Computed values

the aqueous cleavage of the Si-As bond of SiH2(OH)-AsH2 (a cluster model of arsenic-doped silicon) by OH⁻ with N(CH3)4⁺ (microsolvated by 3 additional H2O, c(preassociated etchant) = 1 mol/L, associative path) was studied in r²SCAN-D4/SMD//B3LYP-D4 (remark: this method missed its lab check), where its activation free energy at 25 °C (largest rise from the reactants or any earlier minimum) equals 55.7 kJ/mol and its log10 of the per-bond transition state theory rate in s⁻¹ at 25 °C with 1 M preformed etchant complex equals 3.0.

Within r²SCAN on r²SCAN+rVV10 geometries, an O atom (in O3Ru; bonded to Ru, and to Si of the surface; O-Ru 2.01 Å, O-surface Si 1.62 Å) of reacted RuO4 (split into O3Ru (on Co and Si) and O (on Co and Si)) on bare CoSi2(111), ending in a Si-Co-Si trilayer (coverage 0.91 per nm²) (remark: other products may be lower) is found to have a ground-state QTAIM charge of O of -1.25 e, a final-state partial charge on O from Bader analysis, including the charge of the core hole of -0.83 e and a Bader electrons gained by the adsorbate upon core-hole creation (overestimates the charge transfer) of 0.69.